First-principles data

Y9In3O2 in P-3m1, Cd substituting for In (site 1 of 2), 1 in 6 by DFT (LDA) (remark: doubtful: it includes the strain energy of another functional's geometry) → substitution energy E<sub>sub</sub> 0.6 eV